First-principles data

compound  space group  system  functional  result
GeSnTe2  R-3m  -  LC-ωPBE  calculated smallest direct gap 4.071 eV
KAlSe2  I-42d  at 8 GPa  mTASK  calculated smallest direct gap 4.740 eV
Bi3SbTe6  R-3m  at p = 2 GPa  HSE06  calculated smallest direct gap 0.530 eV
CsKSeTe  P3m1  uniaxial [11-20] strain of +2.4%, laterally clamped  PBEsol0  calculated smallest direct gap 2.381 eV
CsF3Sn  R3c  at the lattice parameters of CsPbF3  LAK  calculated smallest direct gap 3.794 eV
Cu2HgSiS4  I-42m  at 4 GPa  r2SCAN  calculated smallest direct gap 0.852 eV
SiTe  Cmc21  started as Cmc21  HSE06  calculated smallest direct gap 1.119 eV
B2Ge2H12N2  P21/c  at p = 1 GPa  GW (G0W0 from PBEsol)  calculated smallest direct gap 5.726 eV
MgS2Zn  Pmc21  uniaxial [010] strain of -3.6%, laterally clamped  HSE06  calculated smallest direct gap 3.879 eV; hole mass (harmonic mean over directions) 0.644 m_e; energy relative to the unstrained cell 9.780 meV/atom; uniaxial stress, positive in tension -3.933 GPa
Al5Sb3Se3  Pmm2  uniaxially strained by +1.6% along [010]  PBEsol  calculated smallest direct gap 0.646 eV
C3H2F6O4S2  P21  at p = 4 GPa  sX-LDA  calculated smallest direct gap 6.973 eV
Al2MoO6  P-31m  -  HSE06  calculated smallest direct gap 3.509 eV
Ge2S5Se3Sn2  P3m1  at p = 2 GPa  HSE06+D3  calculated smallest direct gap 1.399 eV
Ba2BiO9ScZr2  Cmmm  -  HSE06  calculated smallest direct gap 3.512 eV; median energy of the optical transitions 7.790 eV
ScSF  P63/mmc  -  HSE06  calculated smallest direct gap 2.565 eV
SnPbSe2  -  sheet, on the lattice of SnHgSe2  HSE06@PBE  calculated smallest direct gap 1.212 eV